Compound; Case; Method; Hg–ligand Wiberg bond order (amine N donor); Hg–O(carboxy) WBI; Bond order between mercury and coordinated OH⁻ from Wiberg analysis
neutral complex [Hg(C2H4NO2)(OH)(H2O)] in water; "distorted seesaw, singlet, ligand bound by 1 amine N and 1 carboxyl O; ligand, in any protonation state: glycinate"; ωB97M-V/SMD//B3LYP-D4 with no outer waters; 0.36; 0.04; 0.46